1. trigonal NbHf₃C₂Si₂ [P3m1, no. 156]: DFT-PBEsol heat of formation -0.80 eV per atom
2. tetragonal ordered Au₃Ta₀.₅Nb₀.₅S₄ [P-4m2, no. 115]: PET-MAD-S 1.6 (machine-learned potential) max. Γ phonon freq. (computed cell) 391.8 cm^-1
3. rhombohedral Lu₂TeH₄ [R-3m, no. 166]: DFT (r2SCAN) lowest Γ-point phonon frequency excluding acoustic modes (imaginary reported as negative) 77.89 cm^-1
4. trigonal SrSbBiO₆ [P312, no. 149]: r2SCAN0 computed E_gap 4.31 eV